At the PBE0-D3(BJ)/SMD//B3LYP-D4 level, water-induced Si–O bond scission in aqueous SiF3-OSi(OH)3 (a molecular model of SiO2) (+3 explicit H2O, pure H2O, associative) (remark: this method missed its lab check) shows a Gibbs energy of the reactant complex relative to the separated reactants (25 °C) of 6.0 kJ/mol, a Gibbs energy of the first transition state relative to the separated reactants (Si-O forms, 25 °C) of 19.4 kJ/mol, a Gibbs energy of the first intermediate relative to the separated reactants (adduct, 25 °C) of 5.2 kJ/mol, a Gibbs energy of the second intermediate relative to the separated reactants (adduct, 25 °C) of 3.1 kJ/mol, a Gibbs energy of the third transition state relative to the separated reactants (H transfer, 25 °C) of 26.9 kJ/mol and a Gibbs energy of the third intermediate relative to the separated reactants (adduct, 25 °C) of 27.1 kJ/mol.

At the r2SCAN-D4/SMD//B3LYP-D4 level, the breaking of the Si-O bond in a cluster model of SiO2, SiF3-OSiH3, on reaction with NH2O⁻ in the aqueous phase (plus 3 explicit H2O, etchant conc. 1 M, proceeding associatively) (remark: this method missed its lab check) shows a Gibbs energy of the reactant complex relative to the separated reactants (25 °C) of 42.4 kJ/mol, a Gibbs energy of the first intermediate relative to the separated reactants (adduct, 25 °C) of -43.2 kJ/mol, a Gibbs energy of the second transition state relative to the separated reactants (Si-O forms and H transfer, 25 °C) of -24.7 kJ/mol, a Gibbs energy of the second intermediate relative to the separated reactants (adduct, 25 °C) of -83.3 kJ/mol, a Gibbs energy of the third transition state relative to the separated reactants (Si-N breaks, 25 °C) of -52.4 kJ/mol and a Gibbs energy of the third intermediate relative to the separated reactants (adduct, 25 °C) of -80.5 kJ/mol.

At the PBE0-D3(BJ)/SMD//B3LYP-D4 level, the reaction of the SiO2 model cluster Si(OH)2F-OSi(OH)3 with OH⁻ and N(CH3)4⁺ in water that breaks the Si–O bond (associative route in 1 M pre-associated etchant with 3 extra explicit solvent waters) (remark: this method missed its lab check) shows a Gibbs energy of the reactant complex relative to the separated reactants (25 °C) of -51.6 kJ/mol, a Gibbs energy of the first transition state relative to the separated reactants (Si-O forms and H transfer, 25 °C) of -10.1 kJ/mol, a Gibbs energy of the intermediate relative to the separated reactants (adduct, 25 °C) of -39.8 kJ/mol, a Gibbs energy of the second transition state relative to the separated reactants (Si-O breaks, 25 °C) of -2.3 kJ/mol and a Gibbs energy of the product complex relative to the separated reactants (25 °C) of -37.1 kJ/mol.

At the DLPNO-CCSD(T)/CBS//B3LYP-D4 plus ωB97M-V/SMD solvation level, the oxidation of the Si–Ge bond in the SiGe cluster model SiH2(GeH3)-GeH3 by H2O2 in aqueous solution (microsolvated by 3 additional H2O, c(etchant) = 1 mol/L, oxidation in multiple steps) (remark: this method missed its lab check) shows a Gibbs energy of the reactant complex relative to the separated reactants (25 °C) of 34.3 kJ/mol, a Gibbs energy of the intermediate relative to the separated reactants (adduct, 25 °C) of 121.4 kJ/mol, a Gibbs energy of the second transition state relative to the separated reactants (Ge-O forms, Si-Ge breaks, O-O breaks and H transfer, 25 °C) of 132.1 kJ/mol and a Gibbs energy of the product complex relative to the separated reactants (25 °C) of -394.2 kJ/mol.

According to PBE0-D3(BJ)/SMD//B3LYP-D4, the aqueous cleavage of the Si-H bond of Si(AsH2)(SiH3)(OH)-H (a cluster model of silicon with arsenic) by HF (3 further explicit waters, etchant at 1 mol/L, associative path) (remark: this method missed its lab check) has a Gibbs energy of the reactant complex relative to the separated reactants (25 °C) of 13.0 kJ/mol, a Gibbs energy of the first transition state relative to the separated reactants (Si-F forms and H transfer, 25 °C) of 58.3 kJ/mol, a Gibbs energy of the intermediate relative to the separated reactants (adduct, 25 °C) of 47.0 kJ/mol, a Gibbs energy of the second transition state relative to the separated reactants (Si-H breaks and H transfer, 25 °C) of 58.4 kJ/mol and a Gibbs energy of the product complex relative to the separated reactants (25 °C) of -62.4 kJ/mol.

At the DLPNO-CCSD(T)/CBS//B3LYP-D4 plus ωB97M-V/SMD solvation level, the aqueous cleavage of the Al-N bond of Al(OH)2(H2O)-NHAl(OH)2(H2O) (a cluster model of AlN) by HCl (3 further explicit waters, etchant at 1 mol/L, its parts already together, a path on which the metal first binds the new group) (remark: this method missed its lab check; includes the metal's uptake of water; the metal may hold too few waters; forms with a further bridge, which can be much lower, were left out) shows a Gibbs energy of the reactant complex relative to the separated reactants (25 °C) of -36.7 kJ/mol, a Gibbs energy of the first transition state relative to the separated reactants (Al-Cl forms, 25 °C) of -4.4 kJ/mol, a Gibbs energy of the intermediate relative to the separated reactants (with the bond whole and a new group other than water on the metal, 25 °C) of -20.3 kJ/mol, a Gibbs energy of the second transition state relative to the separated reactants (Al-N breaks, 25 °C) of 16.1 kJ/mol and a Gibbs energy of the product complex relative to the separated reactants (25 °C) of -66.3 kJ/mol.

According to LC-ωPBE-D3(BJ)/SMD//B3LYP-D4, aqueous Si-N bond rupture in the Si(OSiH3)3-NHSiH3 cluster model of Si oxynitride with HF as the etching species (plus 3 explicit H2O, etchant conc. 1 M, proceeding associatively) (remark: this method missed its lab check) has a Gibbs energy of the reactant complex relative to the separated reactants (25 °C) of 29.4 kJ/mol, a Gibbs energy of the first transition state relative to the separated reactants (Si-F forms and H transfer, 25 °C) of 59.8 kJ/mol, a Gibbs energy of the first intermediate relative to the separated reactants (adduct, 25 °C) of 54.7 kJ/mol, a Gibbs energy of the second transition state relative to the separated reactants (H transfer, 25 °C) of 51.2 kJ/mol, a Gibbs energy of the second intermediate relative to the separated reactants (adduct, 25 °C) of -0.1 kJ/mol and a Gibbs energy of the third transition state relative to the separated reactants (Si-N breaks, 25 °C) of 20.6 kJ/mol.

At the LC-ωPBE-D3(BJ)/SMD//B3LYP-D4 level, NH3-assisted hydrolysis of the In–O bond in the In2O3 cluster model In(OH)2(H2O)-OIn(OH)2(H2O) in aqueous solution (microsolvated by 3 additional H2O, c(etchant) = 1 mol/L, bond hydrolysis) (remark: this method missed its lab check; includes the metal's uptake of water; the metal may hold too few waters; forms with a further bridge, which can be much lower, were left out) shows a Gibbs energy of the reactant complex relative to the separated reactants (25 °C) of -41.5 kJ/mol, a Gibbs energy of the transition state relative to the separated reactants (In-O breaks, 25 °C) of -4.4 kJ/mol and a Gibbs energy of the product complex relative to the separated reactants (25 °C) of -13.7 kJ/mol.

At the PBE0-D3(BJ)/SMD//B3LYP-D4 level, Si-Si bond oxidation by peracetic acid in water (Si cluster model Si(SiH3)2F-SiH3) (microsolvated by 3 additional H2O, c(etchant) = 1 mol/L, oxidation in multiple steps) (remark: this method missed its lab check) shows a Gibbs energy of the reactant complex relative to the separated reactants (25 °C) of 28.0 kJ/mol, a Gibbs energy of the intermediate relative to the separated reactants (adduct, 25 °C) of 47.0 kJ/mol, a Gibbs energy of the second transition state relative to the separated reactants (Si-O forms, Si-Si breaks, O-O breaks and 2 H transfers, 25 °C) of 68.9 kJ/mol and a Gibbs energy of the product complex relative to the separated reactants (25 °C) of -470.9 kJ/mol.

At the ωB97M-V/C-PCM//B3LYP-D4 level, the cleavage of the Si–Si bond in the Si cluster model SiHF2-SiH3 by aqueous HF2⁻ (plus 3 explicit H2O, etchant conc. 1 M, proceeding associatively) (remark: this method missed its lab check) shows a Gibbs energy of the reactant complex relative to the separated reactants (25 °C) of 15.8 kJ/mol, a Gibbs energy of the first transition state relative to the separated reactants (Si-F forms, 25 °C) of 16.8 kJ/mol, a Gibbs energy of the first intermediate relative to the separated reactants (adduct, 25 °C) of -1.1 kJ/mol, a Gibbs energy of the second transition state relative to the separated reactants (Si-F forms and H transfer, 25 °C) of 30.7 kJ/mol, a Gibbs energy of the second intermediate relative to the separated reactants (adduct, 25 °C) of 34.1 kJ/mol and a Gibbs energy of the third transition state relative to the separated reactants (Si-Si breaks, 25 °C) of 64.9 kJ/mol.

At the r2SCAN-D4/SMD//B3LYP-D4 level, the aqueous cleavage of the Si-H bond of Si(OH)2F-H by OH⁻ (3 further explicit waters, etchant at 1 mol/L, associative path) (remark: this method missed its lab check) shows a Gibbs energy of the reactant complex relative to the separated reactants (25 °C) of -27.3 kJ/mol, a Gibbs energy of the first transition state relative to the separated reactants (Si-O forms, 25 °C) of 15.3 kJ/mol, a Gibbs energy of the first intermediate relative to the separated reactants (adduct, 25 °C) of -18.9 kJ/mol, a Gibbs energy of the second transition state relative to the separated reactants (Si-H breaks, 25 °C) of 12.2 kJ/mol, a Gibbs energy of the second intermediate relative to the separated reactants (with the bond broken and a new group on the center, 25 °C) of -14.7 kJ/mol and a Gibbs energy of the product complex relative to the separated reactants (25 °C) of -113.0 kJ/mol.

According to r2SCAN-D4/SMD//B3LYP-D4, the aqueous cleavage of the Si-O bond of Si-OH at a corner of the cage Si4O6, whose other corners bear H (a cluster model of SiO2) by HF with H3O⁺ (associative route in 1 M pre-associated etchant with 3 extra explicit solvent waters) (remark: this method missed its lab check) has a Gibbs energy of the reactant complex relative to the separated reactants (25 °C) of 29.5 kJ/mol, a Gibbs energy of the first transition state relative to the separated reactants (Si-F forms, 25 °C) of 46.1 kJ/mol, a Gibbs energy of the first intermediate relative to the separated reactants (adduct, 25 °C) of 36.6 kJ/mol, a Gibbs energy of the second intermediate relative to the separated reactants (adduct, 25 °C) of 27.7 kJ/mol, a Gibbs energy of the third transition state relative to the separated reactants (Si-O breaks, 25 °C) of 38.0 kJ/mol and a Gibbs energy of the product complex relative to the separated reactants (25 °C) of 26.7 kJ/mol.

At the ωB97M-V/C-PCM//B3LYP-D4 level, the aqueous oxidation of the Si-H bond of Si(SiH3)(OH)2-H (a cluster model of silicon) by HO2⁻ (3 further explicit waters, etchant at 1 mol/L, multistep oxidation) (remark: this method missed its lab check) shows a Gibbs energy of the reactant complex relative to the separated reactants (25 °C) of -22.0 kJ/mol, a Gibbs energy of the first transition state relative to the separated reactants (Si-O forms, 25 °C) of 7.4 kJ/mol, a Gibbs energy of the intermediate relative to the separated reactants (adduct, 25 °C) of -15.2 kJ/mol, a Gibbs energy of the second transition state relative to the separated reactants (H-O forms, Si-H breaks, O-O breaks and H transfer, 25 °C) of 37.2 kJ/mol and a Gibbs energy of the product complex relative to the separated reactants (25 °C) of -465.6 kJ/mol.

At the ωB97M-V/SMD//B3LYP-D4 level, the aqueous cleavage of the Ti-N bond of Ti(OOH)(OH)2-NHTi(OH)3 (a cluster model of titanium nitride in peroxide) by HCl (3 further explicit waters, etchant at 1 mol/L, its parts already together, a path on which the metal first binds the new group) (remark: this method missed its lab check; includes the metal's uptake of water; the metal may hold too few waters; forms with a further bridge, which can be much lower, were left out) shows a Gibbs energy of the reactant complex relative to the separated reactants (25 °C) of -17.5 kJ/mol, a Gibbs energy of the first transition state relative to the separated reactants (Ti-Cl forms, 25 °C) of 11.4 kJ/mol, a Gibbs energy of the intermediate relative to the separated reactants (with the bond whole and a new group other than water on the metal, 25 °C) of -30.3 kJ/mol, a Gibbs energy of the second transition state relative to the separated reactants (Ti-N breaks, 25 °C) of 7.5 kJ/mol and a Gibbs energy of the product complex relative to the separated reactants (25 °C) of -61.8 kJ/mol.

According to ωB97M-V/C-PCM//B3LYP-D4, the wet-etch step in which liquid water breaks the Si-H bond of the silicon model cluster SiH(SiH3)2-H (+3 explicit H2O, pure H2O, associative) (remark: this method missed its lab check) has a Gibbs energy of the reactant complex relative to the separated reactants (25 °C) of 28.5 kJ/mol, a Gibbs energy of the intermediate relative to the separated reactants (adduct, 25 °C) of 130.5 kJ/mol, a Gibbs energy of the second transition state relative to the separated reactants (Si-H breaks and 2 H transfers, 25 °C) of 137.3 kJ/mol and a Gibbs energy of the product complex relative to the separated reactants (25 °C) of -22.7 kJ/mol.

At the LC-ωPBE-D3(BJ)/SMD//B3LYP-D4 level, rupture of the silicon–carbon bond of the low-k organosilicate model compound Si(OH)2F-CH3 by the F⁻ anion in an aqueous medium (plus 3 explicit H2O, etchant conc. 1 M, proceeding associatively) (remark: this method missed its lab check) shows a Gibbs energy of the reactant complex relative to the separated reactants (25 °C) of 22.5 kJ/mol, a Gibbs energy of the first transition state relative to the separated reactants (Si-F forms, 25 °C) of 47.2 kJ/mol, a Gibbs energy of the intermediate relative to the separated reactants (adduct, 25 °C) of 31.4 kJ/mol, a Gibbs energy of the second transition state relative to the separated reactants (Si-C breaks and 2 H transfers, 25 °C) of 188.3 kJ/mol and a Gibbs energy of the product complex relative to the separated reactants (25 °C) of -71.4 kJ/mol.

According to PBE0-D3(BJ)/SMD//B3LYP-D4, Si–N bond cleavage in Si(NHSiH3)2F-NHSiH3 (a silicon nitride cluster model) by OH⁻ with N(CH3)4⁺ in aqueous solution (associative route in 1 M pre-associated etchant with 3 extra explicit solvent waters) (remark: this method missed its lab check) has a Gibbs energy of the reactant complex relative to the separated reactants (25 °C) of 17.9 kJ/mol, a Gibbs energy of the first transition state relative to the separated reactants (Si-O forms, 25 °C) of 37.9 kJ/mol, a Gibbs energy of the first intermediate relative to the separated reactants (adduct, 25 °C) of -11.7 kJ/mol, a Gibbs energy of the second intermediate relative to the separated reactants (adduct, 25 °C) of 16.1 kJ/mol, a Gibbs energy of the third transition state relative to the separated reactants (Si-N breaks and H transfer, 25 °C) of 18.9 kJ/mol and a Gibbs energy of the product complex relative to the separated reactants (25 °C) of -34.5 kJ/mol.

According to LC-ωPBE-D3(BJ)/SMD//B3LYP-D4, aqueous Sc-O scission with the HF/H3O⁺ pair as the etchant (Sc(OH)2(H2O)-OSc(OH)2(H2O) cluster for Sc2O3) (with 3 extra waters treated explicitly, 1 mol L⁻¹ preassembled etchant, metal first coordinates the incoming group) (remark: this method missed its lab check; includes the metal's uptake of water; the metal may hold too few waters; forms with a further bridge, which can be much lower, were left out) has a Gibbs energy of the reactant complex relative to the separated reactants (25 °C) of -138.9 kJ/mol, a Gibbs energy of the first transition state relative to the separated reactants (Sc-F forms, 25 °C) of -97.7 kJ/mol, a Gibbs energy of the intermediate relative to the separated reactants (with the bond whole and a new group other than water on the metal, 25 °C) of -173.9 kJ/mol, a Gibbs energy of the second transition state relative to the separated reactants (Sc-O breaks, 25 °C) of -118.9 kJ/mol and a Gibbs energy of the product complex relative to the separated reactants (25 °C) of -131.5 kJ/mol.

At the ωB97M-V/C-PCM//B3LYP-D4 level, the aqueous cleavage of the Si-Cl bond of SiCl2(OH)-Cl by F⁻ (3 further explicit waters, etchant at 1 mol/L, associative path) (remark: this method missed its lab check) shows a Gibbs energy of the reactant complex relative to the separated reactants (25 °C) of -1.1 kJ/mol, a Gibbs energy of the first transition state relative to the separated reactants (Si-F forms, 25 °C) of 29.5 kJ/mol, a Gibbs energy of the intermediate relative to the separated reactants (adduct, 25 °C) of -53.4 kJ/mol, a Gibbs energy of the second transition state relative to the separated reactants (Si-Cl breaks, 25 °C) of -47.9 kJ/mol and a Gibbs energy of the product complex relative to the separated reactants (25 °C) of -82.3 kJ/mol.

According to ωB97M-V/C-PCM//B3LYP-D4, Si–H bond cleavage by aqueous H3PO4 in Si(OSiH3)3-H (a cluster model of the native oxide on Si) (plus 3 explicit H2O, etchant conc. 1 M, proceeding associatively) (remark: this method missed its lab check) has a Gibbs energy of the reactant complex relative to the separated reactants (25 °C) of 39.5 kJ/mol, a Gibbs energy of the intermediate relative to the separated reactants (adduct, 25 °C) of 68.8 kJ/mol, a Gibbs energy of the second transition state relative to the separated reactants (Si-H breaks and H transfer, 25 °C) of 115.7 kJ/mol and a Gibbs energy of the product complex relative to the separated reactants (25 °C) of -66.2 kJ/mol.

According to ωB97M-V/C-PCM//B3LYP-D4, the breaking of the Hf-O bond in a cluster model of HfO2, Hf(OH)3-OHf(OH)3, on reaction with HF2⁻ in the aqueous phase (1 further explicit water, etchant at 1 mol/L, a path on which the metal first binds the new group) (remark: this method missed its lab check; includes the metal's uptake of water; the metal may hold too few waters; with so few waters the separated reactants lie too high, so the etchant seems too reactive; forms with a further bridge, which can be much lower, were left out) has a Gibbs energy of the reactant complex relative to the separated reactants (25 °C) of -19.1 kJ/mol, a Gibbs energy of the first intermediate relative to the separated reactants (with the bond whole and a new group other than water on the metal, 25 °C) of -105.6 kJ/mol, a Gibbs energy of the second transition state relative to the separated reactants (Hf-F forms, 25 °C) of -86.1 kJ/mol, a Gibbs energy of the second intermediate relative to the separated reactants (with the bond whole and a new group other than water on the metal, 25 °C) of -181.2 kJ/mol, a Gibbs energy of the third transition state relative to the separated reactants (H transfer, 25 °C) of -130.5 kJ/mol and a Gibbs energy of the third intermediate relative to the separated reactants (with the bond whole and a new group other than water on the metal, 25 °C) of -191.6 kJ/mol.

According to LC-ωPBE-D3(BJ)/SMD//B3LYP-D4, the oxidative attack of H2O2 together with HF on the Si–Si bond of the silicon model cluster SiH2(SiH3)-SiH3 in water (microsolvated by 3 additional waters, 1 M etchant with its components preassociated, oxidation in a single step) (remark: this method missed its lab check) has a Gibbs energy of the reactant complex relative to the separated reactants (25 °C) of 24.8 kJ/mol, a Gibbs energy of the transition state relative to the separated reactants (2 Si-O bonds form, Si-Si breaks, O-O breaks and 2 H transfers, 25 °C) of 151.1 kJ/mol and a Gibbs energy of the product complex relative to the separated reactants (25 °C) of -460.8 kJ/mol.

At the LC-ωPBE-D3(BJ)/SMD//B3LYP-D4 level, Si-Si scission by HF(aq) (Si model cluster: SiH2(SiH3)-SiH3) (3 additional explicit water molecules, 1 M etchant, direct pathway without adduct formation) (remark: this method missed its lab check) shows a Gibbs energy of the reactant complex relative to the separated reactants (25 °C) of 27.2 kJ/mol, a Gibbs energy of the transition state relative to the separated reactants (Si-F forms, Si-Si breaks and 3 H transfers, 25 °C) of 116.0 kJ/mol and a Gibbs energy of the product complex relative to the separated reactants (25 °C) of -36.9 kJ/mol.

According to LC-ωPBE-D3(BJ)/SMD//B3LYP-D4, the aqueous cleavage of the Si-O bond of Si(OH)-O at a corner of the cube Si8O12, whose other corners bear H (a cluster model of SiO2) by H3PO4 (plus 3 explicit H2O, etchant conc. 1 M, proceeding associatively) (remark: this method missed its lab check) has a Gibbs energy of the reactant complex relative to the separated reactants (25 °C) of 10.9 kJ/mol, a Gibbs energy of the first transition state relative to the separated reactants (Si-O forms, 25 °C) of 62.4 kJ/mol, a Gibbs energy of the intermediate relative to the separated reactants (adduct, 25 °C) of 57.4 kJ/mol, a Gibbs energy of the second transition state relative to the separated reactants (Si-O breaks and 2 H transfers, 25 °C) of 75.1 kJ/mol and a Gibbs energy of the product complex relative to the separated reactants (25 °C) of 27.0 kJ/mol.